Computed values

r2SCAN meta-GGA run on YAlSi(001) slab in Cmcm, No. 63, terminated by half a layer of Al, with YSi beneath finished: tensile surface stress averaged over directions = 1.1 N/m
r2SCAN meta-GGA run on Ta3AlC in Cmcm, (010) surface, ending in Al over 2 Ta finished: tensile surface stress averaged over directions = 2.1 N/m
r2SCAN+U run on anapaite (Ca2Fe(PO4)2·4H2O), (011) surface, CaH-terminated, with 2 O beneath finished: tensile surface stress averaged over directions = -0.7 N/m
r2SCAN meta-GGA run on Ni3Sn4(01-12) slab in R-3m, No. 166, Sn-terminated, with Sn beneath finished: tensile surface stress averaged over directions = 0.6 N/m
r2SCAN meta-GGA run on TbNiGa(101) slab in Pnma, No. 62, Tb-terminated, with TbNi beneath finished: tensile surface stress averaged over directions = 0.8 N/m
r2SCAN meta-GGA run on Y6AuS5(10-1) slab in C2/m, No. 12, Y6AuS5-terminated, with Y6AuS5 beneath finished: tensile surface stress averaged over directions = 1.7 N/m
r2SCAN+rVV10 run on Tl2Se3(11-1) slab in C2/c, No. 15, Tl-terminated, with Tl and Se beneath finished: tensile surface stress averaged over directions = 0.0 N/m
r2SCAN meta-GGA run on L21 Co2ZnGe(100) slab, terminated by half a layer of ZnGe, with 2 Co beneath finished: tensile surface stress averaged over directions = 1.6 N/m
r2SCAN meta-GGA run on MgHfZn4 in P6/mmm, (0001) surface, ending in half a plane of Mg over 2 Zn finished: tensile surface stress averaged over directions = 0.1 N/m
r2SCAN meta-GGA run on LaAl2Ge2(0001) slab in P-3m1, No. 164, Al-terminated, with Ge beneath finished: tensile surface stress averaged over directions = 1.5 N/m
r2SCAN meta-GGA run on ScNb2O6(100) slab in P2_1/c, No. 14, O-terminated, with Nb beneath finished: tensile surface stress averaged over directions = -1.1 N/m
r2SCAN+U run on CeSc3(BO3)4 in R32, (01-12) surface, ending in half a plane of O over ScB, half a plane of O and O finished: tensile surface stress averaged over directions = 1.1 N/m
r2SCAN meta-GGA run on Ni4FeS4 in I-42m, (101) surface, ending in half a plane of Ni over S, Ni, S and NiFe finished: tensile surface stress averaged over directions = -1.4 N/m
r2SCAN meta-GGA run on Fe5Ge(10-11) slab in P-3m1, No. 164, terminated by half a layer of Fe, with Fe2Ge beneath finished: tensile surface stress averaged over directions = 2.3 N/m
r2SCAN+rVV10 run on Hg2BeTe3 in Cmc21, (100) surface, ending in Hg over Te finished: tensile surface stress averaged over directions = 0.3 N/m
r2SCAN meta-GGA run on Rh5B4 in P63/mmc, (10-10) surface, ending in half a plane of Rh over Rh3B4 finished: tensile surface stress averaged over directions = 4.6 N/m
r2SCAN meta-GGA run on YFe2O4(10-110) slab in R-3m, No. 166, O-terminated, with Fe (out of FeO), O, O (out of FeO), Y, FeO and O beneath finished: tensile surface stress averaged over directions = 1.3 N/m
r2SCAN meta-GGA run on PrCo2In in Pmma, (100) surface, ending in half a plane of Co over PrCoIn finished: tensile surface stress averaged over directions = 1.8 N/m
r2SCAN+rVV10 run on InTeS in P21/c, (001) surface, ending in InTeS over InTeS finished: tensile surface stress averaged over directions = 0.7 N/m
r2SCAN meta-GGA run on Al6C3N2(0001) slab in R-3m, No. 166, Al-terminated, with C beneath finished: tensile surface stress averaged over directions = 2.6 N/m
r2SCAN meta-GGA run on RuPdAl2(100) slab in P4/mmm, No. 123, terminated by half a layer of RuPd, with 2 Al beneath finished: tensile surface stress averaged over directions = 1.5 N/m
r2SCAN meta-GGA run on β-Sn(101) slab, Sn-terminated, with Sn beneath finished: tensile surface stress averaged over directions = -0.3 N/m
r2SCAN meta-GGA run on rock-salt GaTe(110) slab, terminated by half a layer of GaTe, with GaTe beneath finished: tensile surface stress averaged over directions = 1.0 N/m
r2SCAN meta-GGA run on MgTiCo4 in F-43m, (100) surface, ending in half a plane of Mg over 2 Co finished: tensile surface stress averaged over directions = 2.2 N/m
r2SCAN meta-GGA run on LaMgPd(10-10) slab in P-62m, No. 189, La-terminated, with Pd beneath finished: tensile surface stress averaged over directions = 0.5 N/m
r2SCAN meta-GGA run on Ca2PdPtSn4 in Amm2, (100) surface, ending in half a plane of CaPd over Sn finished: tensile surface stress averaged over directions = 0.8 N/m
r2SCAN meta-GGA run on SrAu2Al(101) slab in Pnma, No. 62, Au-terminated, with Sr and Au beneath finished: tensile surface stress averaged over directions = -0.2 N/m
r2SCAN meta-GGA run on Re2N(10-10) slab in P6_3/mmc, No. 194, Re2N-terminated, with Re2N beneath finished: tensile surface stress averaged over directions = 3.5 N/m
r2SCAN+rVV10 run on AgBi2F12(100) slab in P-1, No. 2, F-terminated, with 2 F beneath finished: tensile surface stress averaged over directions = 0.2 N/m
r2SCAN+rVV10 run on CuIn2PSe2(116) slab in I-4m2, No. 119, Se-terminated, with CuIn2P beneath finished: tensile surface stress averaged over directions = 0.3 N/m
r2SCAN meta-GGA run on orthorhombic MnFeP(001) slab, Mn-terminated, with P beneath finished: tensile surface stress averaged over directions = 2.4 N/m
r2SCAN meta-GGA run on Mo in Im-3m, (110) surface, ending in Mo over Mo finished: tensile surface stress averaged over directions = 3.0 N/m